DFT results

Crystal, Space group, Case, Theory, Remark, Result, lab value
La2GeBr2, R-3m, on the lattice of La2GeI2, rev-vdW-DF2, -, elastic constant C11 51.67 GPa; elastic constant C12 10.76 GPa; elastic constant C13 -2.01 GPa; elastic constant C33 -3.35 GPa; elastic constant C44 1.13 GPa, -
ordered WSe1.5Te0.5, P-6m2, P3m1 order with 15% unlike pairs, DFT-LDA, -, hole mass (harmonic mean over directions) 1.023 m_e, -
ordered W0.5Mo0.5Si2, P2, -1.5% biaxial strain in the (001) plane, r2SCAN meta-GGA, doubtful: it includes the strain energy of another functional's geometry, energy relative to the unstrained cell 13.16 meV/atom, -
rock-salt silver(I) chloride, -, -, DFT-LDA, -, mean electronic relative permittivity 5.387; long-wavelength refractive index (mean over directions) 2.321; birefringence (extraordinary less ordinary index) 0.000, "electronic permittivity = 4.04 (NaCl type), refractive index = 2.071 (cubic, 293 K)"
cubic zirconium oxysulfide, -, "+2.25% biaxial strain in the (001) plane, other dimensions held", DFT (PBEsol), -, mean electron mass 1.00 electron masses, -
Ga8P5N2Sb, R3m, -, PET-OMAD-S (machine-learned potential), without LO-TO splitting, top optical phonon 595 cm⁻¹, -
SrAl4, I4/mmm, -, SevenNet-l3i5 (machine-learned potential), without LO-TO splitting, top optical phonon 337 cm⁻¹, -
Ag5CuSn2, Pm, +1% uniaxial strain along [001], MACE-MPA-0 (machine-learned potential), -, volume 19 Å³ per atom, -
ordered SnS0.75Se1.25, Cm, -3% biaxial strain in the (010) plane, HSE06@PBE, -, calculated band gap 0.9 eV, -
Li2TaNbO6, Pmm2, -, BLYP, doubtful: it includes the strain energy of another functional's geometry, energy of formation -2.8 eV per atom, -
CsNiW2O8, P-3m1, -, PBE+U, -, volume 20 Å³ per atom, -
monoclinic gallium(III) oxide, -, +1.5% biaxial strain in the (010) plane, DFT (PBEsol), -, longest distance from Ga to its first shell of neighbours 2.085 Å; strain normal to the (010) plane -0.844 %, -